DFT results

* Gd3Si5/ZnSe (001) Schottky junction: r²SCAN interface energy E_int -0.84 J/m2
* Al(001)/Ge(001) interface with Sb on the Ge site, areal density 1.55 × 10¹⁴ cm⁻²: HSE (remark: the reference site may not be converged; an idealized interface; the same calculation in r2SCAN failed its lab check) impurity energy at the interface relative to the Ge interior -0.94 eV